orthorhombic CaGe₂O₅, Au dopant on a Ca site (Au_Ca), 1 in 4 / N12 (remark: doubtful: it includes the strain energy of another functional's geometry) / substitution energy: 8.69 eV